Simulation summary

TASK gives trigonal Sn2Cd6S7Se (space group P3m1) a mh* (harmonic average over directions) of 0.526 mₑ.
r²SCAN+rVV10 predicts that C22Br14 (space group C2/m) has a formation energy from the elements of 0.18 eV atom⁻¹.